DFT results

When an O atom (bonded to 3 In and 1 Ga; 3.27 Å from the defect) at an O vacancy holding one H (charge +1; as H on metal; the missing O was bonded to 1 In, 1 Ga and 2 Zn; nearest metals Ga at 1.9 Å, Zn at 2.3 Å, Zn at 2.4 Å, In at 2.5 Å and Zn at 3.2 Å) in a-InGaZnO4 is calculated with r²SCAN (remark: not checked against measurements; a learned potential made the glass; without the cell's charged background, about 0.2 eV higher per unit of positive charge; with the core hole its sign may differ), the initial-state contribution to the O 1s binding energy shift from the average over O atoms in the defect-free film is 0.34 eV and the initial-state oxygen 1s core-electron binding energy minus that of the same atom without the defect is 0.22 eV.